DFT results

compound; system; theory; remark; surface stress along the cell's 2.98 Å edge (positive if tensile) [N/m]; surface stress perpendicular to the cell's 2.98 Å edge (positive if tensile) [N/m]; magnitude of the shear surface stress along the cell's 2.98 Å edge [N/m]
free-standing rs-GaN(100) (bulk space group Fm-3m, thickness of 12 cation layers); zero adsorbate coverage; r2SCAN+rVV10; not checked against measurements; 4.07; 4.06; 0.00